Neutral Nb on the Al site (Nb_Al) in 211 MAX phase AlNb2C (32-atom supercell, elemental reference states) was studied in PET-MAD-S 1.6 (machine-learned potential), where its defect formation enthalpy ΔH_f equals 1.06 eV.

Within DFT (PBE), a neutral native S interstitial (S_i) in ordered SrSe0.75S0.25 in Pm-3m, No. 221 (32-atom supercell, elemental reference states) is found to have a defect formation enthalpy ΔH_f of 0.93 eV.

Within DFT (PBE), a neutral O vacancy (V_O) in rutile SnO2 in P42/mnm, No. 136 (biaxially strained by +3% in the (001) plane, supercell of 24 atoms, oxygen-rich) (remark: doubtful: it includes the strain energy of another functional's geometry) is found to have a defect formation enthalpy ΔH_f of 3.46 eV.

A neutral Ga vacancy (V_Ga) (site 1 of 2) in AlGa2As3 in P3m1, No. 156 (24-atom supercell, elemental reference states) was studied in r2SCAN meta-GGA (remark: doubtful: it includes the strain energy of another functional's geometry), where its defect formation enthalpy ΔH_f equals 3.83 eV.